According to r²SCAN, LaAu11Sn (space group C2/m) has a V/N of 19.8 Å3/atom.